Task: estimate the r2SCAN on r2SCAN+rVV10 geometries result for a C atom (bonded to H, 2 C and Zr; one of 5 alike) of intact adsorbed ZrCp(NMe2)3 on bare Ge(100) in the p(2×2) buckled-dimer reconstruction (at a coverage of 0.78/nm²) (remark: less sure, as electrons probably drifted into a level that the hole pulls down).
Answer: QTAIM charge of C in the presence of the core hole, including the hole's charge -1.27 e and number of electrons gained by the adsorbate on core-hole formation from Bader analysis, which overestimates the charge transfer 0.28

Q: What does r2SCAN on r2SCAN+rVV10 geometries give for a C atom (in CO2; bonded to 2 O, and to Si of the surface) of reacted CO2 (inserted into a surface Si-Si bond) on F–Si(100)(2×1) with one Si–F bond per dimer atom (at a coverage of 0.85/nm²) (remark: other products may be lower)?
A: The Bader effective charge of carbon in the ground state is 1.00 e.

Task: estimate the r2SCAN on r2SCAN+rVV10 geometries result for a C atom (in a molecule with no bond to the surface; bonded to H and 2 C; one of 4 alike) of intact adsorbed benzotriazole on Ru(0001), with a full layer of H in fcc hollows (coverage 0.99 per nm²).
Answer: Bader effective charge of carbon in the ground state 0.00 e and initial-state ΔBE(C 1s) range across like atoms (max − min) 0.28 eV

Task: estimate the r2SCAN on r2SCAN+rVV10 geometries result for a C atom (in C2H5O; bonded to 2 H, O and C) of the adsorbed product of the step OH* + EtOH → OEt* + H2O on (010)-oriented β-Ga2O3 with a hydroxylated surface (terminal OH: 5.8 × 10¹⁴ cm⁻², bridging OH: 5.8 × 10¹⁴ cm⁻²) (at a coverage of 0.73/nm²) (remark: the product may have lower forms).
Answer: Bader effective charge of carbon in the ground state 0.57 e, QTAIM charge of C in the presence of the core hole, including the hole's charge -0.56 e and number of electrons gained by the adsorbate on core-hole formation from Bader analysis, which overestimates the charge transfer 0.17

Q: What does r2SCAN on r2SCAN+rVV10 geometries give for a C atom (bonded to 3 H and C; 4.2 Å above the adsorbate-free surface's top heavy atom) of intact adsorbed ZnEt2 on clean W(110) (at a coverage of 0.88/nm²) (remark: at best metastable, as a reacted form is lower)?
A: The Bader effective charge of carbon in the ground state is 0.05 e.

Q: What does r2SCAN on r2SCAN+rVV10 geometries give for a C atom (in C16H40N4Ta; bonded to 2 H, N and C; one of 6 alike) of reacted Ta(NtBu)(NEt2)3 (turned into C16H40N4Ta (with H from the slab, on O)) on hydroxylated (-111) face of monoclinic-phase HfO2 bearing 2.3 terminal and 2.3 bridging OH groups per square nanometer (at a coverage of 0.57/nm²) (remark: other products may be lower)?
A: The Bader effective charge of carbon in the ground state is 0.33 e, the QTAIM charge of C in the presence of the core hole, including the hole's charge is -0.74 e, the number of electrons gained by the adsorbate on core-hole formation from Bader analysis, which overestimates the charge transfer is 0.08 and the initial-state ΔBE(C 1s) range across like atoms (max − min) is 0.68 eV.

Task: estimate the r2SCAN on r2SCAN+rVV10 geometries result for a C atom (bonded to 2 H, O and C) of intact adsorbed EtOH on bare α-Al2O3 (1-102) substrate (at a coverage of 0.82/nm²).
Answer: Bader effective charge of carbon in the ground state 0.53 e, QTAIM charge of C in the presence of the core hole, including the hole's charge -0.56 e and number of electrons gained by the adsorbate on core-hole formation from Bader analysis, which overestimates the charge transfer 0.13

Q: What does r2SCAN on r2SCAN+rVV10 geometries give for a C atom (bonded to 2 O and C) of intact adsorbed tBuCOOH on hydroxyl-covered monoclinic ZrO2(-111) with a bridging OH density of 4.5 × 10¹⁴ cm⁻² (at a coverage of 0.75/nm²) (remark: at best metastable, as a reacted form is lower; less sure, as electrons probably drifted into a level that the hole pulls down)?
A: The QTAIM charge of C in the presence of the core hole, including the hole's charge is 0.49 e and the number of electrons gained by the adsorbate on core-hole formation from Bader analysis, which overestimates the charge transfer is 0.23.

Q: What does r2SCAN on r2SCAN+rVV10 geometries give for a C atom (bonded to O and Co; one of 2 alike) of intact adsorbed Co(CO)3(NO) on Ir(111)-(2×2) with 0.25 ML of O in fcc sites (at a coverage of 0.98/nm²) (remark: partly dissociated, with a bond stretched by over 18%; at best metastable, as a reacted form is lower)?
A: The Bader effective charge of carbon in the ground state is 1.05 e, the QTAIM charge of C in the presence of the core hole, including the hole's charge is 0.43 e, the number of electrons gained by the adsorbate on core-hole formation from Bader analysis, which overestimates the charge transfer is 0.95 and the initial-state ΔBE(C 1s) range across like atoms (max − min) is 0.07 eV.

Q: What does r2SCAN on r2SCAN+rVV10 geometries give for a C atom (bonded to 3 H and C; one of 6 alike) of intact adsorbed W(NtBu)2(NMe2)2 on bare Pnma-NiSi(010) (shortest cell edge along b) (at a coverage of 0.44/nm²) (remark: the thin slab distorts; the surface is metastable, as it has a lower form; partly dissociated, with a bond stretched by over 18%)?
A: The Bader effective charge of carbon in the ground state is 0.03 e and the initial-state ΔBE(C 1s) range across like atoms (max − min) is 0.46 eV.

Q: What does r2SCAN on r2SCAN+rVV10 geometries give for a C atom (in C5HF4O2; bonded to 2 C and O, and to Ti of the surface) of reacted hexafluoroacetylacetone (enol) (split into C5HF4O2 (on Ti), 2 × F (on Ti) and H (on Ti)) on bare Ti(0001) (coverage 0.84 per nm²) (remark: other products may be lower)?
A: The Bader effective charge of carbon in the ground state is 0.70 e, the QTAIM charge of C in the presence of the core hole, including the hole's charge is -0.70 e and the number of electrons gained by the adsorbate on core-hole formation from Bader analysis, which overestimates the charge transfer is 0.68.

Task: estimate the r²SCAN result for interstitial Rh in 4H-SiC (P63mc) (4H polytype, charge -1, atom: C with 4 Si at 1.75 to 2.03 Å and 1 Rh at 2.07 Å, 2.1 Å from the defect).
Answer: ground-state partial charge on carbon from Bader analysis -2.49 e and change in C Bader charge relative to the perfect crystal 0.24 e

Task: estimate the r2SCAN on r2SCAN+rVV10 geometries result for a C atom (bonded to 3 H and O) of intact adsorbed SiMe3(OMe) on clean anatase TiO2(101) surface (at a coverage of 0.86/nm²).
Answer: Bader effective charge of carbon in the ground state 0.41 e, QTAIM charge of C in the presence of the core hole, including the hole's charge -0.64 e and number of electrons gained by the adsorbate on core-hole formation from Bader analysis, which overestimates the charge transfer 0.10